| Compound | Case | Functional | Remark | Defect-to-bottom-electrode electron transfer (Bader, electrode atoms only) | ΔNe (Bader, defect to top electrode's own atoms) | Bader charge of the moved O [e] | Depth of the moved O past the electrode's first metal plane [Å] |
|---|---|---|---|---|---|---|---|
| short-circuited Rh(110)/Hf0.5Zr0.5O2(001)/Rh(110) capacitor with a polar Pca2_1 film | 8 cation planes thick, ordered alloy, fcc Rh strained to fit the film, abrupt single-domain model, polarization counted from cubic fluorite, polarized from bottom to top, with one O moved from the film's outermost layer into the electrode at the top interface, one per 79 Å², neutral cell | r²SCAN+rVV10 | not checked against measurements | 0.09 | -0.32 | -0.86 | 0.77 |